One Ar atom in amorphous-phase Si4O5N2 (at the minimum-energy site of one simulation cell, centre 2.71 Å from the closest atom of the guest-free glass, closest contact Ar···O = 2.85 Å) was studied in r²SCAN+rVV10 (remark: not checked against measurements; a learned potential made the glass), where its insertion energy (from the gas phase, negative when bound) equals -0.03 eV and its ΔZPE of dissolution equals 0.02 eV.
Within r²SCAN on r²SCAN+rVV10 geometries, an N atom (in C16H42N4Zr; bonded to H, 2 C and Zr; donating an H bond to O) of reacted Zr(NEt2)4 (turned into C16H42N4Zr (with H2 from the slab, on O)) on (101) surface of α-cristobalite SiO2 with a single-silanol density of 4.9 nm⁻² (0.61 nm⁻² coverage) (remark: other products may be lower) is found to have a ground-state q_Bader(N) of -1.26 e, a final-state partial charge on N from Bader analysis, including the charge of the core hole of -1.23 e and a screening electrons gained by the adsorbate with the core hole (Bader count, which overstates charge transfer) of 0.11.
An O atom (bonded to 1 In, 1 Ga and 1 Zn at 1.89 to 2.07 Å) in amorphous InGaZnO_x (In/Ga/Zn molar ratio 2/2/1) (undefected host, quenched structure no. 4) was studied in LAK on r²SCAN geometries (remark: such values missed their lab check; a learned potential made the glass), where its ¹⁷O quadrupolar coupling constant C_Q equals 3.14 MHz.
Within PBE0-D3(BJ)/SMD//B3LYP-D4, the aqueous cleavage of the Y-O bond of Y(OH)F(H2O)-OY(OH)2(H2O) (a cluster model of Y2O3) by F⁻ (3 further explicit waters, etchant at 1 mol/L, a path on which the metal first binds the new group) (remark: this method missed its lab check; includes the metal's uptake of water; the metal may hold too few waters; forms with a further bridge, which can be much lower, were left out) is found to have a complexation free energy at 25 °C (reactant complex minus separated reactants) of -26.2 kJ/mol, a Gibbs energy of activation Δ‡G for TS1 measured from the isolated reactants (formation of the Y-F bond, 25 °C) of -12.0 kJ/mol, a ΔG of the intermediate vs. separated reactants (bond intact, new ligand other than H2O on the metal, 25 °C) of -63.3 kJ/mol, a Gibbs free energy of TS2 (Y–O bond cleavage) relative to the separated reactants at 25 °C of -28.5 kJ/mol and a product-complex free energy at 25 °C, referenced to the free reactants of -34.1 kJ/mol.